Simulation summary

Q: What does LC-ωPBE-D3(BJ)/SMD//B3LYP-D4 give for the aqueous cleavage of the Si-O bond of Si(OH)2-O in the ring Si(OH)2O(SiH2O)4 (a cluster model of SiO2) by HF with H3O⁺ (3 further explicit waters, etchant at 1 mol/L, its parts already together, associative path) (remark: this method missed its lab check; the change with temperature is unreliable)?
A: The per-bond log10 TST rate (rate in s⁻¹) for 1 M preassociated etchant at T = 80 °C is 1.3.

Task: estimate the r2SCAN+rVV10//rev-vdW-DF2 result for adsorbed CH2CHCH on NiAl(110) (mixed Al/Ni termination, Al(CH3) precoverage 6.4 nm⁻²) (0.94 nm² surface supercell) (remark: the same calculation in rev-vdW-DF2 missed its lab check on clean surfaces; the layer rearranges into a higher form than its reference, and a lower one may exist; an adsorbed state may be short-lived).
Answer: ΔE_form (ref. CH4(g) and H2(g)) 4.79 eV and ΔE_ads relative to the clean surface (positive = weaker adsorption) 1.21 eV

Q: What does r²SCAN give for an O atom (bonded to 2 In and 1 Ga; to 3 In and 1 Ga without the defect; 2.73 Å from the defect) at interstitial H (charge -1; as H on metal; nearest metals In at 1.9 Å, In at 2.0 Å, Ga at 2.6 Å, In at 2.9 Å and Ga at 3.4 Å) in amorphous In-Ga oxide (In:Ga = 1:1) (remark: such values missed their lab check; a learned potential made the glass; usually not the lowest form at this charge; includes a lasting rearrangement of the glass)?
A: The ¹⁷O NMR quadrupolar coupling parameter C_Q is -2.95 MHz and the asymmetry parameter η of the electric field gradient tensor is 0.73.

Task: estimate the ωB97M-V//ωB97X-D3(BJ) result for gaseous Te(OH)(OMe) (name: hydroxo(methoxo)tellurium).
Answer: ΔE for cation relaxation from the neutral equilibrium structure -0.28 eV

Task: estimate the HSE06 ΔSCF on r2SCAN geometries result for an In atom (neighbours O at 2.12, 2.25, 2.26, 2.28 and 2.30 Å; H at 1.90 Å; nearest metal Ga at 2.99 Å; 1.9 Å from the defect) at interstitial H (charge -1; as H on metal; nearest metals In at 1.9 Å, In at 1.9 Å, Zn at 2.9 Å, Ga at 3.1 Å and Zn at 3.7 Å) in a-InGaZnO4 obtained at a quenching rate of 270 K ps⁻¹ (remark: not checked against measurements; a learned potential made the glass; usually not the lowest form at this charge; without the cell's charged background, about 0.2 eV higher per unit of positive charge).
Answer: In 3d chemical shift in binding energy, referenced to the average of all In sites in the defect-free film 0.20 eV

Task: estimate the harmonic transition-state theory on optB88-vdW//rev-vdW-DF2 result for the reaction Ti(C2H5)Br3* + H* → TiBr3* + C2H6* on Al-terminated Al3Ti(110) (remark: the same calculation in rev-vdW-DF2 missed its lab check on barriers).
Answer: log10 of the forward rate constant in s⁻¹ at 200 °C, per site at unit coverages 4.8, log10 of the forward rate constant in s⁻¹ at 300 °C, per site at unit coverages 6.4 and log10 of the forward rate constant in s⁻¹ at 400 °C, per site at unit coverages 7.5

Q: What does HSE give for the polar Pca2₁ phase of HfO2 doped with N on 9.38% of anion sites and compensated by vacancies on 4.69% of O sites (zero external stress, Hf32O55N6 periodic cell, one domain, index 1 for the long axis and 3 for the polar axis, pointing along P relative to fluorite) (remark: not checked against measurements; the polar phase is strongly distorted)?
A: The piezoelectric coefficient e33 is -0.22 C m⁻², the piezoelectric coefficient e31 is -1.07 C m⁻², the piezoelectric coefficient e32 is -0.89 C m⁻², the piezoelectric coefficient e15 is -0.06 C m⁻² and the piezoelectric coefficient e24 is 0.62 C m⁻².

Task: estimate the ωB97M-V//r2SCAN+rVV10 result for the etch step (*O)Si(CH3)3 + HF(g) + NH3(g) → (*O)SiF(CH3)2 + CH4(g) + NH3(g) (HF replacing CH3, with NH3 as the proton's relay) on trimethylsilyl-passivated SiO2 (101) surface (α-cristobalite model) with 2.4 ≡Si-O-SiMe3 and 2.4 OH per nm² (surface unit cell of 1.63 nm²) (remark: not checked against measurements; a better way to the gas may need less).
Answer: desorption energy of the two gaseous products together 0.64 eV